Computed values

## FE HfO2(111) (Pca2_1) between (111)-oriented vanadium plates with no voltage across them, 6 cation layers thick, bcc V strained to match the film, single domain with abrupt interfaces, polarization relative to cubic fluorite
r²SCAN+rVV10 results
remark: not checked against measurements
mean out-of-plane polar shift between the cation and anion sublattices in the bulk: 0.17 Å

## shorted VN/KNbO3/VN ferroelectric capacitor (tetragonal P4mm film, all layers (001)-oriented), 17 cation planes thick, ending in KO, rock-salt VN strained to fit the film, started as one domain, polarity named as it started
r²SCAN+rVV10 results
remark: not checked against measurements
mean out-of-plane polar shift between the cation and anion sublattices in the bulk: 0.14 Å

## a shorted capacitor of wurtzite Al0.67Sc0.33N (0001) between Ti-ended TiN(111) electrodes, 8 cation planes thick, ordered alloy with zigzag chains of the rarer cation, rock-salt TiN strained to fit the film, single domain, with Mg in place of all the outermost cations at its top interface, polarized away from the top interface
r²SCAN+rVV10 results
remark: not checked against measurements
mean out-of-plane polar shift between the cation and anion sublattices in the bulk: 0.50 Å

## FE Hf0.5Zr0.5O2(111) (Pca2_1) between (111)-oriented platinum plates with no voltage across them, 6 cation planes thick, ordered alloy, fcc Pt strained to fit the film, abrupt single-domain model, polarization counted from cubic fluorite, with 1/2 N added for each outermost cation at its top interface, polarized away from the top interface
r²SCAN+rVV10 results
remark: not checked against measurements
mean out-of-plane polar shift between the cation and anion sublattices in the bulk: 0.17 Å